First-principles data

tetragonal MgZr$_2$Rh (110) (space group P4mm, No. 99), 9.1 Å film; DFT (LDA) (remark: doubtful: it includes the strain energy of another functional's geometry); surface energy σ 1.8 J/m²
RhPt8Al2 (space group C2/m), (001) surface, 11.8 Å film; TM; computed band gap 0.0 eV
L12 PtCu$_3$, Co substituting for Pt (CoPt), 1 in 8; DFT-r2SCAN; a-axis length 3.674 angstrom; mean dopant–neighbour distance over the 12 closest atoms 2.564 angstrom; volume change per atom -0.773 %
trigonal InAlNSb (11$\bar{2}$0) (space group P3m1, No. 156), 3.9 Å film; TM (remark: doubtful: it includes the strain energy of another functional's geometry); surface energy σ 0.3 J/m²
Sb6STe8 (space group Cm); DFT (LDA); hole effective mass m$_h$* harmonically averaged over directions 0.198 m_0
tetragonal AcZnAsO (100) (space group P4/nmm, No. 129), 8.3 Å film; rSCAN (remark: doubtful: it includes the strain energy of another functional's geometry); surface energy σ 0.9 J/m²
monoclinic La$_3$NPBi (space group P2$_1$/m, No. 11), neutral P vacancy defect (VP), 24-atom cell; DFT-r2SCAN; mean radial shift ⟨Δr⟩ of the defect's first neighbours (negative if inward) 0.037 angstrom; largest displacement magnitude among host-lattice atoms 0.061 angstrom
tetragonal Pt$_4$AuCu (space group P4/mmm, No. 123), neutral Au vacancy defect (VAu), 24-atom cell; MS-B86bl; DOS within ~0.4 eV of E$_F$ 1.152 states/eV per atom
tetragonal Cs$_2$TeCl$_4$I$_2$ (101) (space group I4/mmm, No. 139), 18.8 Å film; DFT-r2SCAN; electron affinity χ 3.8 eV
RhCo$_3$Pt, (11$\bar{2}$0)-cut slab, about 8 Å thick; DFT-HSE06; DOS within ~0.2 eV of E$_F$ 0.277 states/eV per atom; electron spin polarization in an energy window around E$_F$ 1.88 %; largest atomic spin magnetic moment 2.308 Bohr magnetons
triclinic Cs$_2$CdGeSO$_3$ (space group P1, No. 1); DFT-r2SCAN; formation enthalpy -1.6 eV per atom
orthorhombic BaCa$_2$Sn (001) (space group Cmcm, No. 63), 4.5 Å film; r2SCAN+SOC; DOS within ~0.2 eV of E$_F$ 0.975 states/eV per atom
CaNiO3 (space group I4/mcm), (100) surface, 7.6 Å film; CHGNet 0.3.0 (machine-learned potential); surface energy σ 0.7 J/m²
cubic Rh$_7$Ga (space group Fm$\bar{3}$m, No. 225), neutral Rh vacancy defect (VRh) (next to 12 Rh), 32-atom cell, Ga-rich; DFT-PBEsol; ΔE$_f$ 2.2 eV
Cd2HgSSeTe (space group C2); DFT-r2SCAN; mean Cd–neighbor distance (4 nearest neighbors) 2.668 angstrom; mean Hg–neighbor distance (4 nearest neighbors) 2.736 angstrom
Pb2CdSnTe4 (space group P4mm); AM05; DOS within ~0.4 eV of E$_F$ 0.182 states/eV per atom
monoclinic Y$_3$PtNi$_8$ (space group Cm, No. 8), neutral Y vacancy defect (VY) (next to 12 Ni, 1 Pt and 3 Y), 36-atom cell, from the pure elements; DFT-HSE06 (remark: doubtful: it includes the strain energy of another functional's geometry); ΔE$_f$ 2.9 eV
monoclinic Ba$_4$SiCl$_4$ (001) (space group C2/m, No. 12), 9.7 Å film; MS1; computed band gap 0.8 eV
VFe$_2$Pt$_3$, (110)-cut slab, about 8 Å thick ({110} on the underlying tetragonal axes), with Mn for the outermost Fe; DFT-PBEsol (remark: doubtful); DOS within ~0.2 eV of E$_F$ 0.903 states/eV per atom; electron spin polarization in an energy window around E$_F$ -16.69 %; largest atomic spin magnetic moment 4.001 Bohr magnetons
tetragonal Rh$_4$PdAl$_5$ (110) (space group P4/mmm, No. 123), 4.2 Å film; DFT-r2SCAN; surface energy σ 2.0 J/m²
Fe2Al (space group I4/mmm); DFT-PBEsol (remark: doubtful: it relaxed to a cell whose proportions differ from the given one's by over 8%); net magnetization 1.2 Bohr magnetons per atom
orthorhombic Ca$_2$Pt$_2$Cd (space group Immm, No. 71); DFT-r2SCAN; a-axis length 4.440 angstrom; cell parameter along the b axis 5.885 angstrom; lattice constant c 8.522 angstrom; crystal density 8.691 g/cm3; average nearest-neighbour interatomic distance 2.816 angstrom; shortest interatomic contact 2.652 angstrom
orthorhombic Ir$_6$Rh$_6$TiAl$_3$ (space group Fmm2, No. 42); PET-OMAD-S (machine-learned potential); volume per atom 14 Å3/atom
CoPt$_3$Ni$_3$, (010)-cut slab, about 7 Å thick (on the ordered crystal's own axes), with Ru for the outermost Pt; HSEsol; computed band gap 0.0 eV
AlBN2 (space group P-4m2), neutral N vacancy (next to 2 Al and 2 B), 32-atom cell; WC (remark: doubtful); cell spin magnetic moment 0.500 Bohr magnetons; largest atomic spin magnetic moment 0.152 Bohr magnetons
hexagonal Nb$_4$C$_2$SiGe (11$\bar{2}$0) (space group P$\bar{6}$m2, No. 187), 6.4 Å film; DFT-r2SCAN; work function 4.0 eV
trigonal LaAgCdP$_2$ (space group P3m1, No. 156), Mg substituting for Ag (MgAg), 1 in 9; DFT-HSE06; computed widest band gap in the vicinity of the Fermi level 1.083 eV; computed ε(lowest unoccupied) − ε(highest occupied) 0.000 eV
rhombohedral Ga$_{13}$CN (space group R3m, No. 160); DFT-HSE06; formation enthalpy 0.1 eV per atom
cubic Ta$_3$W$_5$ (space group Im$\bar{3}$m, No. 229), neutral W vacancy defect (VW) (next to 6 Ta and 2 W), 32-atom cell; DFT-PBEsol; DOS within ~0.4 eV of E$_F$ 0.628 states/eV per atom
monoclinic CdZn$_4$Te$_5$ (010) (space group Cm, No. 8), 4.3 Å film; SevenNet-l3i5 (machine-learned potential); surface energy σ 0.2 J/m²
MAX-phase niobium gallium carbide, Au substituting for Nb (AuNb), 1 in 16; r2SCAN+SOC; DOS within ~0.4 eV of E$_F$ 0.394 states/eV per atom
Nb8V2Mo (space group C2/m), (100) surface, 22.6 Å film; HSEsol; work function 4.1 eV